Computed values

r²SCAN gives CuSrSi (space group P-6m2) a T_lum (film thickness 10 nm) of 39 %. r²SCAN+rVV10 gives AuPtBa2N (space group P4/mmm) a T_lum (film thickness 10 nm) of 61 %.